Calculated properties

Within the Wannier-Mott model (on r2SCAN's masses and permittivity), Al2MgP4Si (space group I-42m, No. 121) (remark: by the Wannier-Mott model) is found to have a theoretical exciton binding energy included in the optical gap of 0.04 eV.

Within the Wannier-Mott model (on r2SCAN's masses and permittivity), AlSSi2 (space group P-3m1, No. 164) (remark: by the Wannier-Mott model) is found to have a theoretical exciton binding energy included in the optical gap of 0.05 eV.